At the r2SCAN+rVV10 level, the reaction SiH3CH3(g) → SiH3* + CH3* (dissociative adsorption; the two halves go to the two atoms of one dimer) at whichever two nearby dimer atoms give the lowest path (bare Si and bare Si) on clean Si(001)-2×1 (2.36 nm² cell) (remark: not checked against measurements) shows a pre-reaction adsorption energy, negative when bound of -0.61 eV and an E(product) − E(separated reactants) of -2.34 eV.

At the harmonic transition-state theory on r2SCAN+rVV10//rev-vdW-DF2 level, the reaction MoH2Cp2* + O* → MoH2(Cp)* + cyclo[CH(O)CHCHCHCH]* on Mo(110) (remark: the same calculation in rev-vdW-DF2 missed its lab check on barriers; a lower minimum lies just before the saddle) shows a 200 °C forward rate constant per site at unit coverages, log10(k/s⁻¹) of 3.8, a 300 °C forward rate constant per site at unit coverages, log10(k/s⁻¹) of 5.5 and a 400 °C forward rate constant per site at unit coverages, log10(k/s⁻¹) of 6.7.

At the harmonic transition-state theory on optB88-vdW//rev-vdW-DF2 level, CHCHC(a) → CCHC(a) + H(a) on the Ru(0001) facet (remark: the same calculation in rev-vdW-DF2 missed its lab check on barriers) shows a decadic logarithm of the forward rate coefficient in s⁻¹ at 200 °C of 6.7, a decadic logarithm of the forward rate coefficient in s⁻¹ at 300 °C of 7.9, a decadic logarithm of the forward rate coefficient in s⁻¹ at 400 °C of 8.7 and a log10 of the site-normalized backward rate constant in s⁻¹ at unit coverages, 300 °C of 8.4.

At the RPBE//PBE0-D3(BJ) level, the gas-phase reaction AlH(CH3)Cl → AlCl + CH4 (remark: not checked against measurements) shows a 298 K enthalpy of reaction of 40.1 kJ/mol.

According to ωB97M-V//ωB97X-D3(BJ), the gas-phase dissociation SnEtCl3⁻ → SnCl3⁻ + C2H5 (remark: not checked against measurements) has a D(0 K) of 0.43 eV.

At the r2SCAN level, cleavage along the (111) plane of nickel silicide (NiSi2) (No. 225) (fluorite lattice, both fracture surfaces ending in Si layers, originally 1.55 Å apart) shows a number of broken bonds per unit area of 39.8 per nm² and an elastic stiffness C′_33 (x′_3 along the plane normal) of 299 GPa.

According to r2SCAN+rVV10, lone Ti atom on a substrate-free pristine 1T-TiS2 single layer (as-landed position, N_sheet = 48 with PBC) has a WF, atom side of 5.00 eV.

According to transition-state theory on rev-vdW-DF2//r2SCAN+rVV10, the reaction O-[C3H9Si]* + Ru(EtCp)2 → O-Ru(EtCp)* + [C3H9Si]EtCp (Ru(EtCp)2 = bis(ethylcyclopentadienyl)ruthenium) at a full inhibitor layer of (dimethylamino)trimethylsilane (bound by SiMe3(NMe2) + H* → SiC3H9* + C2H7N; 2.5 per nm²) on amorphous HfO2 with 6.7 OH per nm² (1.19 nm² cell, gas at 10 Pa) (remark: not checked against measurements; from a constrained structure, not a true saddle; one patch of a glass that a learned potential made; the final products' energy is unknown; with estimated vibrations) has a base-10 logarithm of the per-site net rate in s⁻¹ at 150 °C, assuming no competing reactions of -52.3, a base-10 logarithm of the per-site net rate in s⁻¹ at 250 °C, assuming no competing reactions of -42.6 and a base-10 logarithm of the per-site net rate in s⁻¹ at 350 °C, assuming no competing reactions of -36.1.